Computed values

Fe4Ge in I4/m, no. 87, neutral Fe-site vacancy, Fe-rich | r²SCAN | defect formation enthalpy ΔH_f: 1.31 eV